Simulation summary

Compound & Symmetry & System & Method & Remark & Result \\
\hline
trigonal Hf$_{2}$ScBa$_{3}$O$_{9}$ & P$\bar{3}$m1 & Sn$_\text{Hf}$ defect, on 1 of 4 sublattice sites & r²SCAN & doubtful: two programs disagree under PBEsol & ΔE$_{sub}$ 5.7 eV \\
Ba2ThS6(100) & P4_2/nmc, tetragonal & 5.5 Å thick & HSE06 & - & surface energy per unit area 0.4 J/m² \\
orthorhombic Co$_{4}$Fe$_{3}$ & Fmmm & - & r²SCAN & - & magnetization M 2.2 Bohr magnetons per atom \\
MnMoPtNi & Pmmm & - & PBEsol+DMFT & - & largest screened d-shell local moment in the paramagnetic phase 1.444 Bohr magnetons; max. d-shell μ$_{inst}$ 2.466 Bohr magnetons; ratio of the quasiparticle effective mass to the band mass 2.288 \\
orthorhombic ordered PbS$_{0.75}$Se$_{0.25}$ & Cmmm & v$_\text{Pb}^{×}$ defect (site 2 of 4), 32-atom host supercell, chemical potentials taken from the elemental phases & PBEsol & - & E$_{form}$ 2.4 eV \\
(010)-oriented monoclinic PdFe$_{3}$Mn$_{2}$ surface & C2/m & 5.3-Å-thick slab & r²SCAN & - & average DOS within approximately ±0.2 eV of the Fermi level 0.752 states/eV per atom; spin polarization near E$_{F}$ -67.24 %; largest on-site spin moment 3.888 Bohr magnetons \\
Pd3Tl2S2 & R-3m & - & r²SCAN & - & average DOS within approximately ±0.4 eV of the Fermi level 0.510 states/eV per atom \\
ScSiSe$_{3}$ & - & Tl$_\text{Si}$ defect in a sheet, on 1 of 8 sublattice sites & r2SCAN+D3(BJ) & - & net spin magnetic moment per cell 1 Bohr magnetons; largest on-site spin moment 0.158 Bohr magnetons \\
rhombohedral Al$_{4}$Co$_{2}$Rh & R$\bar{3}$m & v$_\text{Co}^{×}$ defect, 28-atom host supercell, chemical potentials taken from the elemental phases & PBEsol & - & E$_{form}$ 0.9 eV \\
KHgTlTe & F-43m & (110) surface, 5.7 Å film & HSE06 & - & average nearest-neighbor distance 3.295 angstrom; height difference between the highest and lowest nuclei in the film 4.245 angstrom; smallest interatomic separation 3.145 angstrom \\
(110)-oriented cubic ordered Ta$_{0.5}$Nb$_{0.5}$W surface & Fm$\bar{3}$m & 4.5-Å-thick slab & MS1 & - & calculated VBM–CBM gap 0.0 eV \\
SnTeS$_{4}$ & - & Bi$_\text{Sn}$ defect in a sheet, on 1 of 12 sublattice sites & rMS-RPBEl & - & electron work function 6.0 eV \\